Calculated properties

At the evGW0@r2SCAN level, the (0001) surface plane of hexagonal Li3As (lithium arsenide) [P63/mmc, No. 194] (t_film = 3.9 Å) shows a computed smallest direct gap of 2.767 eV.
At the r2SCAN level, Al substituting for Hg (next to 4 Te) in Hg2Zn5Se2Te5 [P1] (1 in 4) shows a lattice constant a of 4.314 Å, a lattice constant b of 7.512 Å, a lattice constant c of 12.90 Å, a mean distance from the doped site to its 4 nearest neighbours of 2.642 Å and a change in volume per atom of -0.181 %.
At the LDA level, Se_S (next to 2 Cd and 2 Mg) in tetragonal MgCd3S4 [P-4m2, No. 115] (site fraction 1/16) (remark: doubtful: it includes the strain energy of another functional's geometry) shows a substitution energy of 0.5 eV.
At the r2SCAN level, orthorhombic TiNbAl3Pt3 [Pmm2, No. 25] shows a density of 10.82 g/cm³, a mean distance to the nearest neighbour of 2.654 Å, a lattice constant a of 3.919 Å, a lattice constant b of 8.091 Å, a lattice constant c of 7.815 Å and a mean distance from Nb to its 12 nearest neighbours of 2.810 Å.